Calculated properties

At the HSE06 hybrid DFT level, an O atom (bonded to 1 Si at 1.64 Å, 1 Zr at 2.18 Å and 1 Hf at 2.27 Å; 2.9 Å from the defect's centre; 0.1 Å into the orthorhombic Hf0.5Zr0.5O2 from the interface) at an O vacancy with added Cl (charge -1; 0.1 Å into the amorphous SiO2 from the interface) in a stack of interface model of orthorhombic Hf0.5Zr0.5O2(100) on a-SiO2 (remark: one small model of the interface; the alloy is an ordered stand-in; includes a wider rearrangement of the stack; atoms move off their sites) shows an intrinsic-atomic-orbital (IAO) charge of O (ground state) of -0.88 e.